According to transition-state theory with Eckart tunneling on PBE0-D3(BJ)//ωB97X-D3(BJ), the gas-phase abstraction Ru(EtCp)(dmpd) + F → Ru(CH3C(CH2)CHC(CH2)CH2)(EtCp) + HF (dmpd: 2,4-dimethylpentadienyl) (remark: not checked against measurements; in ωB97M-V at 300 °C it's limited by collisions, so only an upper bound; overstated, as the saddle lies below the reactants) has a common logarithm of the high-pressure limiting rate coefficient in cm³ molecule⁻¹ s⁻¹ at 100 °C of -9.3, a common logarithm of the high-pressure limiting rate coefficient in cm³ molecule⁻¹ s⁻¹ at 200 °C of -9.2, a common logarithm of the high-pressure limiting rate coefficient in cm³ molecule⁻¹ s⁻¹ at 300 °C of -9.2 and a common logarithm of the high-pressure limiting rate coefficient in cm³ molecule⁻¹ s⁻¹ at 400 °C of -9.2.
According to transition-state theory with Eckart tunneling on PW6B95-D3(BJ)//ωB97X-D3(BJ), the gas-phase reaction Sn(CH3)(OH)3 + H2O → Sn(OH)4 + CH4 (remark: the same calculation in ωB97M-V missed its lab check on rates) has a common logarithm of the high-pressure limiting rate coefficient in cm³ molecule⁻¹ s⁻¹ at 100 °C of -32.3, a common logarithm of the high-pressure limiting rate coefficient in cm³ molecule⁻¹ s⁻¹ at 200 °C of -28.6, a common logarithm of the high-pressure limiting rate coefficient in cm³ molecule⁻¹ s⁻¹ at 300 °C of -26.1 and a common logarithm of the high-pressure limiting rate coefficient in cm³ molecule⁻¹ s⁻¹ at 400 °C of -24.2.
According to transition-state theory with Eckart tunneling on PW6B95-D3(BJ)//ωB97X-D3(BJ), the gas-phase ligand-exchange reaction SnCl2 + SiH2I2 → SnClI + SiH2ClI (remark: not checked against measurements) has a common logarithm of the high-pressure limiting rate coefficient in cm³ molecule⁻¹ s⁻¹ at 100 °C of -19.1, a common logarithm of the high-pressure limiting rate coefficient in cm³ molecule⁻¹ s⁻¹ at 200 °C of -18.3, a common logarithm of the high-pressure limiting rate coefficient in cm³ molecule⁻¹ s⁻¹ at 300 °C of -17.8 and a common logarithm of the high-pressure limiting rate coefficient in cm³ molecule⁻¹ s⁻¹ at 400 °C of -17.4.
At the transition-state theory with Eckart tunneling on PW6B95-D3(BJ)//ωB97X-D3(BJ) level, the gas-phase protolytic release of EtCpH from (EtCp)Rh(CO)2 by HCl, leaving RhCl(CO)2 (EtCpH: 1-ethylcyclopentadiene) (remark: the same calculation in ωB97M-V missed its lab check on rates) shows a common logarithm of the high-pressure limiting rate coefficient in cm³ molecule⁻¹ s⁻¹ at 100 °C of -27.0, a common logarithm of the high-pressure limiting rate coefficient in cm³ molecule⁻¹ s⁻¹ at 200 °C of -24.1, a common logarithm of the high-pressure limiting rate coefficient in cm³ molecule⁻¹ s⁻¹ at 300 °C of -22.3 and a common logarithm of the high-pressure limiting rate coefficient in cm³ molecule⁻¹ s⁻¹ at 400 °C of -20.9.
According to transition-state theory with Eckart tunneling on ωB97M-V//ωB97X-D3(BJ), the gas-phase reaction WCl5F + HF → WCl4F2 + HCl (remark: this method missed its lab check on rates) has a common logarithm of the high-pressure limiting rate coefficient in cm³ molecule⁻¹ s⁻¹ at 100 °C of -23.2, a common logarithm of the high-pressure limiting rate coefficient in cm³ molecule⁻¹ s⁻¹ at 200 °C of -21.1, a common logarithm of the high-pressure limiting rate coefficient in cm³ molecule⁻¹ s⁻¹ at 300 °C of -19.7 and a common logarithm of the high-pressure limiting rate coefficient in cm³ molecule⁻¹ s⁻¹ at 400 °C of -18.7.
According to transition-state theory with Eckart tunneling on PW6B95-D3(BJ)//ωB97X-D3(BJ), the gas-phase reaction Mo(NH2)F5 + NH3 → Mo(NH2)2F4 + HF (remark: the same calculation in ωB97M-V missed its lab check on rates) has a common logarithm of the high-pressure limiting rate coefficient in cm³ molecule⁻¹ s⁻¹ at 100 °C of -20.2, a common logarithm of the high-pressure limiting rate coefficient in cm³ molecule⁻¹ s⁻¹ at 200 °C of -19.0, a common logarithm of the high-pressure limiting rate coefficient in cm³ molecule⁻¹ s⁻¹ at 300 °C of -18.1 and a common logarithm of the high-pressure limiting rate coefficient in cm³ molecule⁻¹ s⁻¹ at 400 °C of -17.5.
At the transition-state theory with Eckart tunneling on PW6B95-D3(BJ)//ωB97X-D3(BJ) level, the gas-phase oxidative addition MoHCp(CO)2 + CH3CH2I → MoH(C2H5)CpI(CO)2 (remark: the same calculation in ωB97M-V missed its lab check on rates; may be far slower at low pressure; backside and radical paths weren't searched) shows a common logarithm of the high-pressure limiting rate coefficient in cm³ molecule⁻¹ s⁻¹ at 100 °C of -18.3, a common logarithm of the high-pressure limiting rate coefficient in cm³ molecule⁻¹ s⁻¹ at 200 °C of -17.7, a common logarithm of the high-pressure limiting rate coefficient in cm³ molecule⁻¹ s⁻¹ at 300 °C of -17.3 and a common logarithm of the high-pressure limiting rate coefficient in cm³ molecule⁻¹ s⁻¹ at 400 °C of -17.0.
According to transition-state theory with Eckart tunneling on r2SCAN-D4//ωB97X-D3(BJ), the gas-phase reaction Hf(CH3O)(OH)3 + H2O → Hf(OH)4 + CH3OH (remark: the same calculation in ωB97M-V missed its lab check on rates; overstated, as the saddle lies below the reactants) has a common logarithm of the high-pressure limiting rate coefficient in cm³ molecule⁻¹ s⁻¹ at 100 °C of -12.0, a common logarithm of the high-pressure limiting rate coefficient in cm³ molecule⁻¹ s⁻¹ at 200 °C of -12.5, a common logarithm of the high-pressure limiting rate coefficient in cm³ molecule⁻¹ s⁻¹ at 300 °C of -12.8 and a common logarithm of the high-pressure limiting rate coefficient in cm³ molecule⁻¹ s⁻¹ at 400 °C of -12.9.
According to transition-state theory with Eckart tunneling on CCSD(T)//ωB97X-D3(BJ), the gas-phase ligand-exchange reaction MoO2Cl2 + GeH4 → MoH(O)2Cl + GeH3Cl (remark: not checked against measurements; its basis overbinds saddles with such heavy atoms, so the barrier is probably too low) has a common logarithm of the high-pressure limiting rate coefficient in cm³ molecule⁻¹ s⁻¹ at 100 °C of -30.5, a common logarithm of the high-pressure limiting rate coefficient in cm³ molecule⁻¹ s⁻¹ at 200 °C of -26.8, a common logarithm of the high-pressure limiting rate coefficient in cm³ molecule⁻¹ s⁻¹ at 300 °C of -24.4 and a common logarithm of the high-pressure limiting rate coefficient in cm³ molecule⁻¹ s⁻¹ at 400 °C of -22.7.
At the transition-state theory with Eckart tunneling on PBE0-D3(BJ)//ωB97X-D3(BJ) level, the gas-phase ligand-exchange reaction AlH(CH3)2 + SiH4 → AlH2(CH3) + SiH3CH3 (remark: not checked against measurements) shows a common logarithm of the high-pressure limiting rate coefficient in cm³ molecule⁻¹ s⁻¹ at 100 °C of -25.3, a common logarithm of the high-pressure limiting rate coefficient in cm³ molecule⁻¹ s⁻¹ at 200 °C of -22.8, a common logarithm of the high-pressure limiting rate coefficient in cm³ molecule⁻¹ s⁻¹ at 300 °C of -21.2 and a common logarithm of the high-pressure limiting rate coefficient in cm³ molecule⁻¹ s⁻¹ at 400 °C of -20.0.
At the transition-state theory with Eckart tunneling on PW6B95-D3(BJ)//ωB97X-D3(BJ) level, MoI4 + (CH3)3CNH2 → Mo((CH3)3CNH)I3 + HI (protonolysis, gas phase) (remark: the same calculation in ωB97M-V missed its lab check on rates) shows a common logarithm of the high-pressure limiting rate coefficient in cm³ molecule⁻¹ s⁻¹ at 100 °C of -21.4, a common logarithm of the high-pressure limiting rate coefficient in cm³ molecule⁻¹ s⁻¹ at 200 °C of -20.1, a common logarithm of the high-pressure limiting rate coefficient in cm³ molecule⁻¹ s⁻¹ at 300 °C of -19.2 and a common logarithm of the high-pressure limiting rate coefficient in cm³ molecule⁻¹ s⁻¹ at 400 °C of -18.6.
According to transition-state theory with Eckart tunneling on ωB97M-V//ωB97X-D3(BJ), the gas-phase abstraction SiH(N(CH3)2)3 + H → SiH(N(CH2)(CH3))(N(CH3)2)2 + H2 has a common logarithm of the high-pressure limiting rate coefficient in cm³ molecule⁻¹ s⁻¹ at 100 °C of -12.2, a common logarithm of the high-pressure limiting rate coefficient in cm³ molecule⁻¹ s⁻¹ at 200 °C of -11.9, a common logarithm of the high-pressure limiting rate coefficient in cm³ molecule⁻¹ s⁻¹ at 300 °C of -11.6 and a common logarithm of the high-pressure limiting rate coefficient in cm³ molecule⁻¹ s⁻¹ at 400 °C of -11.3.
At the transition-state theory with Eckart tunneling on CCSD(T)//ωB97X-D3(BJ) level, the gas-phase reaction BCl3 + (CH3)3CNH2 → BCl2NHC(CH3)3 + HCl (remark: the same calculation in ωB97M-V missed its lab check on rates) shows a common logarithm of the high-pressure limiting rate coefficient in cm³ molecule⁻¹ s⁻¹ at 100 °C of -16.0, a common logarithm of the high-pressure limiting rate coefficient in cm³ molecule⁻¹ s⁻¹ at 200 °C of -15.7, a common logarithm of the high-pressure limiting rate coefficient in cm³ molecule⁻¹ s⁻¹ at 300 °C of -15.6 and a common logarithm of the high-pressure limiting rate coefficient in cm³ molecule⁻¹ s⁻¹ at 400 °C of -15.4.
At the transition-state theory with Eckart tunneling on CCSD(T)//ωB97X-D3(BJ) level, the gas-phase reaction Zr(CH3O)Cl3 + CH3OH → Zr(CH3O)2Cl2 + HCl (remark: the same calculation in ωB97M-V missed its lab check on rates; its basis overbinds saddles with such heavy atoms, so the barrier is probably too low) shows a common logarithm of the high-pressure limiting rate coefficient in cm³ molecule⁻¹ s⁻¹ at 100 °C of -14.9, a common logarithm of the high-pressure limiting rate coefficient in cm³ molecule⁻¹ s⁻¹ at 200 °C of -14.7, a common logarithm of the high-pressure limiting rate coefficient in cm³ molecule⁻¹ s⁻¹ at 300 °C of -14.6 and a common logarithm of the high-pressure limiting rate coefficient in cm³ molecule⁻¹ s⁻¹ at 400 °C of -14.5.
According to transition-state theory with Eckart tunneling on r2SCAN-D4//ωB97X-D3(BJ), the gas-phase reaction SiHCl3 + CH3SH → SiCl3SCH3 + H2 (remark: the same calculation in ωB97M-V missed its lab check on rates) has a common logarithm of the high-pressure limiting rate coefficient in cm³ molecule⁻¹ s⁻¹ at 100 °C of -35.9, a common logarithm of the high-pressure limiting rate coefficient in cm³ molecule⁻¹ s⁻¹ at 200 °C of -31.5, a common logarithm of the high-pressure limiting rate coefficient in cm³ molecule⁻¹ s⁻¹ at 300 °C of -28.5 and a common logarithm of the high-pressure limiting rate coefficient in cm³ molecule⁻¹ s⁻¹ at 400 °C of -26.4.
At the transition-state theory with Eckart tunneling on PW6B95-D3(BJ)//ωB97X-D3(BJ) level, the gas-phase protolysis RuF5 + HCl → RuClF4 + HF (remark: the same calculation in ωB97M-V missed its lab check on rates; in ωB97M-V at 300 °C it's limited by collisions, so only an upper bound; overstated, as the saddle lies below the reactants) shows a common logarithm of the high-pressure limiting rate coefficient in cm³ molecule⁻¹ s⁻¹ at 100 °C of -9.4, a common logarithm of the high-pressure limiting rate coefficient in cm³ molecule⁻¹ s⁻¹ at 200 °C of -9.4, a common logarithm of the high-pressure limiting rate coefficient in cm³ molecule⁻¹ s⁻¹ at 300 °C of -9.5 and a common logarithm of the high-pressure limiting rate coefficient in cm³ molecule⁻¹ s⁻¹ at 400 °C of -9.7.
According to transition-state theory with Eckart tunneling on r2SCAN-D4//ωB97X-D3(BJ), the gas-phase protolysis Ta((CH3)3CN)(N(CH3)2)3 + (CH3)3CNH2 → Ta((CH3)3CNH)((CH3)3CN)(N(CH3)2)2 + HN(CH3)2 (remark: the same calculation in ωB97M-V missed its lab check on rates) has a common logarithm of the high-pressure limiting rate coefficient in cm³ molecule⁻¹ s⁻¹ at 100 °C of -17.4, a common logarithm of the high-pressure limiting rate coefficient in cm³ molecule⁻¹ s⁻¹ at 200 °C of -17.2, a common logarithm of the high-pressure limiting rate coefficient in cm³ molecule⁻¹ s⁻¹ at 300 °C of -17.0 and a common logarithm of the high-pressure limiting rate coefficient in cm³ molecule⁻¹ s⁻¹ at 400 °C of -16.8.
At the transition-state theory with Eckart tunneling on CCSD(T)//ωB97X-D3(BJ) level, the gas-phase protolysis Sn(OH)2Cl2 + H2O → Sn(OH)3Cl + HCl (remark: the same calculation in ωB97M-V missed its lab check on rates; its basis overbinds saddles with such heavy atoms, so the barrier is probably too low) shows a common logarithm of the high-pressure limiting rate coefficient in cm³ molecule⁻¹ s⁻¹ at 100 °C of -20.3, a common logarithm of the high-pressure limiting rate coefficient in cm³ molecule⁻¹ s⁻¹ at 200 °C of -19.0, a common logarithm of the high-pressure limiting rate coefficient in cm³ molecule⁻¹ s⁻¹ at 300 °C of -18.1 and a common logarithm of the high-pressure limiting rate coefficient in cm³ molecule⁻¹ s⁻¹ at 400 °C of -17.5.
According to transition-state theory with Eckart tunneling on PBE0-D3(BJ)//ωB97X-D3(BJ), the gas-phase ligand exchange Al(CH3)2Cl + Si(CH3)3(N(CH3)2) → Al(N(CH3)2)(CH3)Cl + Si(CH3)4 (remark: not checked against measurements) has a common logarithm of the high-pressure limiting rate coefficient in cm³ molecule⁻¹ s⁻¹ at 100 °C of -25.9, a common logarithm of the high-pressure limiting rate coefficient in cm³ molecule⁻¹ s⁻¹ at 200 °C of -24.2, a common logarithm of the high-pressure limiting rate coefficient in cm³ molecule⁻¹ s⁻¹ at 300 °C of -23.0 and a common logarithm of the high-pressure limiting rate coefficient in cm³ molecule⁻¹ s⁻¹ at 400 °C of -22.2.
According to transition-state theory with Eckart tunneling on r2SCAN-D4//ωB97X-D3(BJ), the abstraction W(CH3)6(g) + CH3(g) → W(CH2)(CH3)5(g) + CH4(g) (remark: not checked against measurements) has a common logarithm of the high-pressure limiting rate coefficient in cm³ molecule⁻¹ s⁻¹ at 100 °C of -14.8, a common logarithm of the high-pressure limiting rate coefficient in cm³ molecule⁻¹ s⁻¹ at 200 °C of -14.4, a common logarithm of the high-pressure limiting rate coefficient in cm³ molecule⁻¹ s⁻¹ at 300 °C of -14.2 and a common logarithm of the high-pressure limiting rate coefficient in cm³ molecule⁻¹ s⁻¹ at 400 °C of -13.9.
At the transition-state theory with Eckart tunneling on ωB97M-V//ωB97X-D3(BJ) level, the gas-phase abstraction Ru(cod)(CO)3 + O → Ru(cyclo[CH2CH2CHCHCH2CHCHCH])(CO)3 + OH (cod: 1,5-cyclooctadiene) (remark: not checked against measurements; in ωB97M-V at 300 °C it's limited by collisions, so only an upper bound; overstated, as the saddle lies below the reactants; the pair may be trapped as a complex) shows a common logarithm of the high-pressure limiting rate coefficient in cm³ molecule⁻¹ s⁻¹ at 100 °C of -9.2, a common logarithm of the high-pressure limiting rate coefficient in cm³ molecule⁻¹ s⁻¹ at 200 °C of -9.2, a common logarithm of the high-pressure limiting rate coefficient in cm³ molecule⁻¹ s⁻¹ at 300 °C of -9.2 and a common logarithm of the high-pressure limiting rate coefficient in cm³ molecule⁻¹ s⁻¹ at 400 °C of -9.1.
According to transition-state theory with Eckart tunneling on r2SCAN-D4//ωB97X-D3(BJ), the gas-phase reaction Hf(N(CH3)2)4 + N2H4 → Hf(N(CH3)2)3(NH2NH) + HN(CH3)2 (remark: the same calculation in ωB97M-V missed its lab check on rates; overstated, as the saddle lies below the reactants) has a common logarithm of the high-pressure limiting rate coefficient in cm³ molecule⁻¹ s⁻¹ at 100 °C of -12.5, a common logarithm of the high-pressure limiting rate coefficient in cm³ molecule⁻¹ s⁻¹ at 200 °C of -13.1, a common logarithm of the high-pressure limiting rate coefficient in cm³ molecule⁻¹ s⁻¹ at 300 °C of -13.4 and a common logarithm of the high-pressure limiting rate coefficient in cm³ molecule⁻¹ s⁻¹ at 400 °C of -13.6.
At the transition-state theory with Eckart tunneling on PW6B95-D3(BJ)//ωB97X-D3(BJ) level, the gas-phase ligand-exchange reaction VOCl3 + Al(C2H5)3 → VO(C2H5)Cl2 + Al(C2H5)2Cl (remark: not checked against measurements; a lower saddle may exist; one step's saddle wasn't found in DFT; overstated, as the saddle lies below the reactants) shows a common logarithm of the high-pressure limiting rate coefficient in cm³ molecule⁻¹ s⁻¹ at 100 °C of -12.3, a common logarithm of the high-pressure limiting rate coefficient in cm³ molecule⁻¹ s⁻¹ at 200 °C of -13.0, a common logarithm of the high-pressure limiting rate coefficient in cm³ molecule⁻¹ s⁻¹ at 300 °C of -13.5 and a common logarithm of the high-pressure limiting rate coefficient in cm³ molecule⁻¹ s⁻¹ at 400 °C of -13.8.
According to transition-state theory with Eckart tunneling on r2SCAN-D4//ωB97X-D3(BJ), the gas-phase protolysis Pt(acac)2 + CH3CH(CH3)OH → Pt(CH3CH(CH3)O)(acac) + Hacac (Hacac: acetylacetone (enol), acac: acetylacetonate) (remark: the same calculation in ωB97M-V missed its lab check on rates) has a common logarithm of the high-pressure limiting rate coefficient in cm³ molecule⁻¹ s⁻¹ at 100 °C of -30.2, a common logarithm of the high-pressure limiting rate coefficient in cm³ molecule⁻¹ s⁻¹ at 200 °C of -26.5, a common logarithm of the high-pressure limiting rate coefficient in cm³ molecule⁻¹ s⁻¹ at 300 °C of -24.4 and a common logarithm of the high-pressure limiting rate coefficient in cm³ molecule⁻¹ s⁻¹ at 400 °C of -23.0.